Q: What does HISS give for the (11-20) surface plane of NaCuBrI (#156) (8.7 Å slab)?
A: The calculated smallest direct gap is 3.901 eV.

Q: What does GW (G0W0@HSE06) give for W3MoS6Se2 (#187)?
A: The calculated maximum gap around the Fermi energy is 0.809 eV and the calculated HOMO-LUMO energy gap ΔEHL is 0.809 eV.

Task: estimate the r²SCAN result for Sr2NiPt3Ge4 (P-4m2).
Answer: lattice parameter a 4.359 Å, unit cell dimension c 10.10 Å, calculated density 9.602 g/cm^3, nearest-neighbor distance averaged over all atoms 2.675 Å and mean interatomic distance between germanium and its 4 nearest neighbouring atoms 2.512 Å

Q: What does r²SCAN+D3(BJ) give for a Fe-on-Mo substitution (site 2 of 2) in ZrMo2ReS8 (#25) (1/4 substitution)?
A: The lattice parameter a is 3.279 Å, the b lattice parameter is 12.00 Å, the unit cell dimension c is 5.610 Å, the mean dopant-site bond length (CN = 6) is 2.328 Å and the relative change in mean atomic volume is -1.127 %.